Calculated properties

DFT (LDA) gives MgCdZn6O8 [Cm] (+1% biaxial strain in the (001) plane, other dimensions held) a calculated energy gap of 0.9 eV.
PBEsol+D3(BJ) predicts that In2SeS [P-6m2] (-0.75% biaxial strain in the (0001) plane) (remark: doubtful: it includes the strain energy of another functional's geometry) has an E_strain of -3.501 meV atom⁻¹.